{"compound": "bare Mo(110) vs. a-SiO2 (4.1 OH/nm²)", "system": "initial uptake of trichloro(cyclopentadienyl)hafnium with no inhibitor, at 10 Pa precursor", "method": "transition-state theory on r2SCAN+rVV10 (no better than guessing on published processes)", "remark": "this method missed its lab check on sticking probabilities; first steps on ideal surfaces, not a film's selectivity; one patch of a glass that a learned potential made; the slab has a lower form; this approach missed its lab check on selectivity; uptake on Mo(110) may be too high; uptake on SiO2 may be too low", "log10(R_Mo(110)/R_SiO2) for uptake at 150 °C": 1.2, "log10(R_Mo(110)/R_SiO2) for uptake at 250 °C": 2.2, "log10(R_Mo(110)/R_SiO2) for uptake at 350 °C": 2.8}